DFT results

At the DFT-LDA level, the (001) surface of MnSe2O5 (C2/c) (12.7 Å film) shows an ionization energy of 5.02 eV. According to DFT (PBEsol), the (100) surface of Sn2Ge3C (Imm2) (3.9 Å film) has an ionization energy of 4.66 eV.